Computed values

1. Sr$_{6}$CaZr(BO$_{3}$)$_{6}$ (space group R$\bar{3}$, #148), neutral Sr-site vacancy, Sr-rich: r2SCAN unrelaxed E$_{form}$ 10.85 eV, change in total magnetic moment 2 μ_B
2. ZnAlAsSe (space group R3m, #160), Zn-site vacancy: DD-RSH-CAM (remark: further charges may be stable) (−1/−2) charge transition level above the VBM 1.33 eV, (−1/−2) charge transition level below the CBM 1.51 eV